gas-phase dissociative electron attachment e⁻ + WF6(SMe2) → WF5(SMe2) + F⁻; ωB97M-V//ωB97X-D3(BJ) (remark: not checked against measurements); reaction threshold energy from thermochemistry at 0 K: 0.45 eV
gas-phase dissociative ionization e⁻ + Ru(CO)(PMe3) → Ru(PMe3) + CO⁺ + 2 e⁻; PBE0-D3(BJ)//ωB97X-D3(BJ) (remark: not checked against measurements; a ground state's spin is unsure); reaction threshold energy from thermochemistry at 0 K: 16.41 eV
gas-phase EI fragmentation pathway PF3 + e⁻ → PF2 + F⁺ + 2e⁻; B2GP-PLYP-D3(BJ)//ωB97X-D3(BJ) (remark: not checked against measurements); reaction threshold energy from thermochemistry at 0 K: 22.89 eV
gas-phase electron-impact dissociative ionization e + BH2(OH2) → BH(OH2)⁺ + H + 2e; r²SCAN-D4//ωB97X-D3(BJ) (remark: not checked against measurements; the neutral has a lower form); reaction threshold energy from thermochemistry at 0 K: 10.39 eV
polar dissociation of an isolated Co(SiH3)(CO)3 molecule to Co(CO)3⁺ and SiH3⁻ by electron impact; ωB97M-V//ωB97X-D3(BJ) (remark: not checked against measurements; far from the other functionals; the double hybrid and the other functionals disagree); reaction threshold energy from thermochemistry at 0 K: 7.40 eV
gas-phase DEA pathway of SnH2(AsH3) with SnH2⁻ as the ionic fragment and AsH3 as the neutral fragment; r²SCAN-D4//ωB97X-D3(BJ) (remark: not checked against measurements); reaction threshold energy from thermochemistry at 0 K: -0.76 eV
gas-phase dissociative electron attachment e⁻ + Mo(NtBu)2Br2 → Mo(NtBu)2Br + Br⁻; r²SCAN-D4//ωB97X-D3(BJ) (remark: not checked against measurements); reaction threshold energy from thermochemistry at 0 K: 0.42 eV
gas-phase electron-impact dissociative ionization e + TiF2Cl2 → TiF2Cl⁺ + Cl + 2e; CCSD(T)//ωB97X-D3(BJ) (remark: not checked against measurements; some of this molecule's thresholds have a large triples correction); reaction threshold energy from thermochemistry at 0 K: 13.24 eV